Computed values

Formula  Space group  System  Theory  Remark  Result  observed
KIn3As2Se2  P-4m2  -  DFT (PBEsol)  doubtful: the gap is so narrow that the bands may be inverted  hole mass (harmonic mean over directions) 0.492 m_e  -
C4H12Br4FeP  F-43m  at 1 GPa  HISS  -  hole mass (harmonic mean over directions) 0.925 m_e; largest spin moment on one atom 4.060 μB  -
Sr2AlNbO6  Fm-3m  +0.75% biaxial strain in the (111) plane  HSE06 hybrid DFT  doubtful  hole mass (harmonic mean over directions) 1.123 m_e  -
AgAlSTe  I212121  -  DFT (PBEsol)  -  hole mass (harmonic mean over directions) 0.475 m_e  -
BaAlBO3F2  P6_3/m  at 4 GPa  LMBJ  doubtful  hole mass (harmonic mean over directions) 6.494 m_e  -
C17H22B10  P-1  at 4 GPa  r2SCAN+D4  doubtful: the cell isn't fully relaxed  hole mass (harmonic mean over directions) 2.697 m_e  -
AlGa2N3  Cmc21  -1.5% uniaxial strain along [001]  GLLB-SC  -  hole mass (harmonic mean over directions) 0.608 m_e  -
Zr2TiS6  P-31m  -  PBEsol+SOC  -  hole mass (harmonic mean over directions) 0.614 m_e  -
Al4As3Sb  P-4m2  -  r2SCAN meta-GGA  -  hole mass (harmonic mean over directions) 0.259 m_e  -
ScCuSe2  R-3m  -  GLLB-SC  -  hole mass (harmonic mean over directions) 0.445 m_e  -
orthorhombic perovskite SrSnO3  Pnma  +5.4% shear strain between [001] and [010]  r2SCAN+D3(BJ)-ATM  -  hole mass (harmonic mean over directions) 1.788 m_e; energy relative to the unstrained cell 10.77 meV/atom; shear stress 4.835 GPa  -
Hf3PtS8  P-3m1  -  TM  -  hole mass (harmonic mean over directions) 1.070 m_e  -
CuPN2  I-42d  +1.6% biaxial strain in the (100) plane, other dimensions held  DFT (PBEsol)  doubtful  hole mass (harmonic mean over directions) 1.784 m_e  -
N  Immm  at 4.5 GPa  r2SCAN+D3(BJ)  doubtful  hole mass (harmonic mean over directions) 3.008 m_e  -
ZnGa2SSe3  P1  -  TASK  -  hole mass (harmonic mean over directions) 0.457 m_e  -
MgGaF5  C2/c  -  r2SCAN meta-GGA  -  hole mass (harmonic mean over directions) 3.474 m_e  -
CaAgTeI  R-3m  -  rev-vdW-DF2  -  hole mass (harmonic mean over directions) 0.502 m_e  -
Li4HF3  Pm-3m  +1.5% uniaxial strain along [111], other dimensions held  HSE06 hybrid DFT  doubtful: the differences between the cells may be largely numerical noise or rounding  hole mass (harmonic mean over directions) 2.046 m_e  -
ordered BeGe0.5Si0.5As2  I-4  -  TASK  -  hole mass (harmonic mean over directions) 0.219 m_e  -
CaGeS2O8  R-3m  -  SCAN  -  hole mass (harmonic mean over directions) 1.365 m_e  -
V2MoO8  Cmm2  +1.5% uniaxial strain along [100]  r2SCAN meta-GGA  doubtful  hole mass (harmonic mean over directions) 1.922 m_e  -
AgSc4AlSe8  P-42m  -2.4% uniaxial strain along [100]  DFT-LDA  -  hole mass (harmonic mean over directions) 1.118 m_e  -
Cs4RbAuO2Se  P4/mmm  -  AM05  doubtful  hole mass (harmonic mean over directions) 1.679 m_e  -
Bi2Te3  P-3m1  +1% biaxial strain in the (0001) plane  rev-vdW-DF2  -  hole mass (harmonic mean over directions) 0.202 m_e; energy relative to the unstrained cell 1.022 meV/atom; mean in-plane stress, positive in tension 0.593 GPa  unstrained Bi2Te3 (R-3m): hole mass = 0.21 m_e (300 K)